Calculated properties

## La₃Rh₂P (Cmmm), element: Rh
r²SCAN, with a core hole results
mean Rh 3d5/2 binding energy with a core hole: 306.28 eV
range of the Rh 3d5/2 binding energies over the sites: 0.00 eV

## CaRh₂B₂ (Fddd), element: Rh
r²SCAN, with a core hole results
mean Rh 3d5/2 binding energy with a core hole: 307.97 eV
range of the Rh 3d5/2 binding energies over the sites: 0.00 eV

## RhSi₂P₂ (P2₁/c), element: Rh
r²SCAN, with a core hole results
mean Rh 3d5/2 binding energy with a core hole: 307.94 eV
range of the Rh 3d5/2 binding energies over the sites: 0.00 eV

## CsRh₂P₂ (I4/mmm), element: Rh
r²SCAN, with a core hole results
mean Rh 3d5/2 binding energy with a core hole: 308.05 eV
range of the Rh 3d5/2 binding energies over the sites: 0.00 eV